B3LYP predicts that As8 Ca3 Mn1 O32 Zr4 (I-42m) has a volume per atom of 12.5 Å³/atom.
r2SCAN+rVV10 predicts that Ba4 I3 In1 (Pm-3m) has a theoretical bandgap energy of 0.00 eV.
DFT-r2SCAN predicts that Os1 Si1 Ti1 (Ima2) has an E_f of -0.84 eV per atom.
the study of doping limits (r2SCAN, against HSE06's band edges) gives Al3 Ga1 N4 (Pm) an upper limit of the Fermi level under n-type doping, measured down from the CBM of -0.07 eV, a VBM-referenced Fermi energy at the hole-doping limit of 0.23 eV and a doping limit (lesser of n-type and p-type) of -0.07 eV.
DFT-r2SCAN gives a (110) slab of minium (Pb3O4) an E_vac − E_VBM of 5.22 eV.
r2SCAN+rVV10 predicts that As2 Ba1 (010) (Pc) (differently terminated) (remark: may be polar) has a surface formation energy of 0.65 J/m^2.
DFT-r2SCAN predicts that an isolated Al solute atom in C2 Si1 V4 (Cmcm) has an enthalpy of solution of Al of -0.20 eV, an Al solution enthalpy at saturation of 0.46 eV and an Al-induced volume change per dopant atom of 2.4 Å3.
r2SCAN with spin-orbit coupling gives Bi16 O48 Sc15 Y1 (R3) a VBM spin splitting (r2SCAN) of 0.000 meV, a r²SCAN linear spin-splitting constant α_VBM of 0.03 eV Å, a relative weight of the Rashba component in the r2SCAN valence-band-edge spin texture of 0.00 %, a CB-edge spin splitting Δ_c from r2SCAN of 55 meV and a linear spin-splitting coefficient at the conduction band minimum (r2SCAN) of 0.11 eV Å.